DFT results

When W_6 on bare Si(100)-p(2×2) featuring buckled surface dimers, no passivation (lowest-energy non-flat-lying structure) is calculated with r²SCAN+rVV10 (remark: an atom lies within the surface), the minimum W-W interatomic distance in the cluster is 2.53 Å, the nearest-neighbour distance to surface Si is 2.45 Å, the net Bader charge of the cluster is 1.27 e, the sum of the Hirshfeld spin moments of the cluster atoms is 0.5 μB and the E$_{adh}$, frozen free-cluster reference (positive = bound) is 17.29 eV.
We ran r²SCAN+rVV10 on a 6-atom tungsten nucleus on the surface of monolayer MoSe$_2$ (lowest-energy non-flat-lying structure) and found that its minimum W-W interatomic distance in the cluster is 2.40 Å, its nearest-neighbour distance to surface Se is 2.45 Å, its net Bader charge of the cluster is 1.36 e, its sum of the Hirshfeld spin moments of the cluster atoms is 0.0 μB and its E$_{adh}$, frozen free-cluster reference (positive = bound) is 5.43 eV.
When a 5-atom W cluster on TiN(111), with a full layer of F in the places of the next N (lowest heaped or upright form) is calculated with r²SCAN+rVV10 (remark: an idealized termination), the minimum W-W interatomic distance in the cluster is 2.32 Å, the nearest-neighbour distance to surface F is 2.15 Å, the net Bader charge of the cluster is 0.92 e, the sum of the Hirshfeld spin moments of the cluster atoms is 0.9 μB and the E$_{adh}$, frozen free-cluster reference (positive = bound) is 1.86 eV.
We ran PBEsol on a W cluster with 5 atoms on θ-TaN(0001), the next N sites being fully occupied by NH (lowest-energy non-flat-lying structure) (remark: an idealized termination) and found that its minimum W-W interatomic distance in the cluster is 2.25 Å, its nearest-neighbour distance to surface N is 2.09 Å, its net Bader charge of the cluster is 2.17 e, its sum of the Hirshfeld spin moments of the cluster atoms is 0.0 μB and its E$_{adh}$, frozen free-cluster reference (positive = bound) is 7.63 eV.
We ran r²SCAN+rVV10 on a 6-atom W cluster on bare WC(0001), ending in W (lowest-energy 2D structure, lying flat) and found that its minimum W-W interatomic distance in the cluster is 2.44 Å, its nearest-neighbour distance to surface W is 2.49 Å, its net Bader charge of the cluster is -0.87 e, its sum of the Hirshfeld spin moments of the cluster atoms is 0.1 μB and its E$_{adh}$, frozen free-cluster reference (positive = bound) is 22.44 eV.
We ran r²SCAN+rVV10 on cluster of 3 W atoms on Ru(0001) (lowest-energy 2D structure, lying flat) and found that its minimum W-W interatomic distance in the cluster is 2.53 Å, its nearest-neighbour distance to surface Ru is 2.46 Å, its net Bader charge of the cluster is 1.09 e, its sum of the Hirshfeld spin moments of the cluster atoms is 0.0 μB and its E$_{adh}$, frozen free-cluster reference (positive = bound) is 13.80 eV.
When cluster of 5 W atoms on Al(111) (lowest-energy non-flat-lying structure) is calculated with r²SCAN+rVV10, the minimum W-W interatomic distance in the cluster is 2.39 Å, the nearest-neighbour distance to surface Al is 2.55 Å, the sum of the Hirshfeld spin moments of the cluster atoms is 0.0 μB and the E$_{adh}$, frozen free-cluster reference (positive = bound) is 11.31 eV.
When a 2-atom W cluster on bare β-Si$_3$N$_4$(0001) (lowest-energy non-flat-lying structure) is calculated with r²SCAN+rVV10 (remark: an atom lies within the surface; the surface is metastable, as it has a lower form), the minimum W-W interatomic distance in the cluster is 2.15 Å, the nearest-neighbour distance to surface N is 2.31 Å, the net Bader charge of the cluster is 2.30 e, the sum of the Hirshfeld spin moments of the cluster atoms is 0.0 μB and the E$_{adh}$, frozen free-cluster reference (positive = bound) is 9.38 eV.
We ran r²SCAN+rVV10 on a 4-atom W cluster on the bare α-Al$_2$O$_3$(0001) surface (lowest-energy 2D structure, lying flat) (remark: the flat form isn't level) and found that its minimum W-W interatomic distance in the cluster is 2.35 Å, its nearest-neighbour distance to surface O is 2.23 Å, its net Bader charge of the cluster is 0.36 e, its sum of the Hirshfeld spin moments of the cluster atoms is 0.3 μB and its E$_{adh}$, frozen free-cluster reference (positive = bound) is 6.54 eV.
When W_5 cluster on the clean m-HfO$_2$($\bar{1}$11) surface (lowest-energy non-flat-lying structure) is calculated with r²SCAN+rVV10, the minimum W-W interatomic distance in the cluster is 2.33 Å, the nearest-neighbour distance to surface O is 2.04 Å, the net Bader charge of the cluster is 0.66 e, the sum of the Hirshfeld spin moments of the cluster atoms is 0.0 μB and the E$_{adh}$, frozen free-cluster reference (positive = bound) is 7.83 eV.
We ran PBEsol on a 6-atom W cluster on bare β-Mo$_2$N(001) (lowest-energy 2D structure, lying flat) and found that its minimum W-W interatomic distance in the cluster is 2.40 Å, its nearest-neighbour distance to surface N is 2.01 Å, its net Bader charge of the cluster is 0.55 e, its sum of the Hirshfeld spin moments of the cluster atoms is 0.0 μB and its E$_{adh}$, frozen free-cluster reference (positive = bound) is 20.37 eV.
We ran r²SCAN+rVV10 on a 4-atom W cluster on bare ZrN(100) (lowest heaped or upright form) and found that its minimum W-W interatomic distance in the cluster is 2.37 Å, its nearest-neighbour distance to surface N is 2.09 Å, its net Bader charge of the cluster is -0.99 e, its sum of the Hirshfeld spin moments of the cluster atoms is 2.0 μB and its E$_{adh}$, frozen free-cluster reference (positive = bound) is 9.21 eV.
We ran r²SCAN+rVV10 on cluster of 3 W atoms on Pt(111) (lowest-energy 2D structure, lying flat) (remark: the program warned about an electronic state) and found that its minimum W-W interatomic distance in the cluster is 2.47 Å, its nearest-neighbour distance to surface Pt is 2.54 Å, its net Bader charge of the cluster is 1.98 e, its sum of the Hirshfeld spin moments of the cluster atoms is 0.0 μB and its E$_{adh}$, frozen free-cluster reference (positive = bound) is 12.94 eV.
We ran r²SCAN+rVV10 on W_2/H:Ge(100)-(2×1), each dimer atom singly H-capped (lowest-energy motif found, surface reactions not excluded) (remark: it reacts with the surface, and a lower structure may well be missing) and found that its minimum W-W interatomic distance in the cluster is 2.39 Å, its nearest-neighbour distance to surface H is 1.71 Å, its net Bader charge of the cluster is 2.03 e, its sum of the Hirshfeld spin moments of the cluster atoms is 0.0 μB and its E$_{adh}$, frozen free-cluster reference (positive = bound) is 8.11 eV.
We ran r²SCAN+rVV10 on a supported W4 cluster on CH$_3$-modified SiO$_2$(101) (α-cristobalite phase, Si-CH$_3$ density 4.9 nm⁻²) (lowest-energy non-flat-lying structure) and found that its minimum W-W interatomic distance in the cluster is 2.23 Å, its nearest-neighbour distance to surface O is 2.33 Å, its net Bader charge of the cluster is 0.19 e, its sum of the Hirshfeld spin moments of the cluster atoms is 0.0 μB and its E$_{adh}$, frozen free-cluster reference (positive = bound) is 1.57 eV.
When a 3-atom W cluster on monolayer h-BN (lowest heaped or upright form) is calculated with r²SCAN+rVV10, the minimum W-W interatomic distance in the cluster is 2.22 Å, the nearest-neighbour distance to surface N is 2.31 Å, the net Bader charge of the cluster is 0.21 e, the sum of the Hirshfeld spin moments of the cluster atoms is 0.0 μB and the E$_{adh}$, frozen free-cluster reference (positive = bound) is 1.09 eV.